Simulation summary

crystal, space group, case, method, remark, result
Ni5Cu, P-6m2, +0.75% biaxial strain parallel to (0001), GGA-PBEsol, -, a 2.472 Å; unit cell dimension c 12.08 Å; density 9.277 g cm⁻³; mean nearest-neighbor separation 2.452 Å; shortest center-to-vertex distance in the Cu coordination polyhedron 2.472 Å; maximum first-shell Cu–neighbour separation r_max 2.504 Å
ScPd2Ga4, R-3m, -, PET-OMAD-S (machine-learned potential), -, cell volume per atom 16.4 Å^3/atom
Hg3ZnS2Te2, P3m1, +2.4% biaxial strain in the (0001) plane, GGA-PBEsol, -, strain energy per atom 8.113 meV/atom; average in-plane stress (tensile positive) 1.921 GPa
LuGaO3, Imma, -, r²SCAN, doubtful, harmonic average of the effective mass of holes over crystal directions 1.316 m_0